We ran rev-vdW-DF2 on ordered W0.5Mo0.5S0.5Se1.5 (space group #11) (at 1.5 GPa) and found that its atomic volume is 19.3 Å³ per atom.